Simulation summary

Task: estimate the r2SCAN on HSE06 geometries result for Si-site vanadium adjacent to a C self-interstitial in 4H-SiC (4H polytype, charge +2, spin 1/2, on the quasi-cubic site of Si, about Cs symmetry, nucleus: C with 1 C at 1.46 Å, 3 Si at 1.91 to 2.17 Å and 1 V at 2.13 Å, 2.13 Å from the atom with the most spin) (remark: in a test radical the isotropic part was over 25% off the all-electron value).
Answer: isotropic ¹³C hyperfine coupling constant -5.32 MHz and axial component b of the carbon-13 hyperfine tensor (A∥ = a + 2b) 6.44 MHz